Simulation summary

| compound | symmetry | method | net spin moment [Bohr magnetons per atom] |
|---|---|---|---|
| 1T-IrTe2 | - | rev-vdW-DF2 | 0.0 |
| ordered LiTa0.5Nb0.5RhIn | I-42d, No. 122 | HSEsol | 0.0 |
| NiCuAl2 | P4/mmm, No. 123 | DFT (PBEsol) | 0.0 |
| Hf2O3Se | P21, No. 4 | r²SCAN+rVV10 | 0.0 |
| ordered Hf0.25Ti0.75N | Pm-3m, No. 221 | DFT (r2SCAN) | 0.0 |
| BaAs2O6 | C2 | r²SCAN+rVV10 | 0.0 |
| ScNbO4 | I41md, No. 109 | DFT (r2SCAN) | 0.0 |
| InP6N11 | Cm, No. 8 | hybrid DFT (HSE06) | 0.0 |
| Na4CaPd | Cmcm, No. 63 | DFT (r2SCAN) | 0.0 |
| Y6C2O2N | P-3m1 | DFT (r2SCAN) | 0.0 |
| BaSr2Pt3H12 | C2/c | r²SCAN+rVV10 | 0.0 |
| LiRhCuSb | P4/nmm, No. 129 | DFT (PBEsol) | 0.0 |